DFT results

Q: What does r²SCAN+rVV10 give for the reaction Zn-O + HF → Zn-F + H-O of one molecule with one Zn-O bond in a-Zn₂SiO₄ (one 2.04 Å bond, chosen for its low-lying saddle point, between the attacked Zn (bonded to 5 O) and the leaving O (bonded to 1 Si and 2 Zn, at 104° and 125° to the bond)) (remark: a learned potential made the glass; other bonds change too; the molecule falls apart with no barrier)?
A: The ZPE(products) − ZPE(free reactant molecule) − ZPE(empty glass) is 0.10 eV.

Task: estimate the harmonic transition-state theory on r²SCAN+rVV10//rev-vdW-DF2 result for dissociation of adsorbed cyclo[C(CH₂CH₃)(SiI₃)CHCHCHCH] into adsorbed EtCp and adsorbed SiI₃ on Ni/Si-terminated NiSi(010), with axes b < a < c (remark: the same calculation in rev-vdW-DF2 missed its lab check on barriers; the surface itself rearranges).
Answer: log10 of the rate constant of the forward reaction in s⁻¹ at 200 °C 5.5, log10 of the rate constant of the forward reaction in s⁻¹ at 300 °C 7.1, log10 of the rate constant of the forward reaction in s⁻¹ at 400 °C 8.2 and log10 of the reactive uptake coefficient per gas-surface collision at T = 300 °C 0.0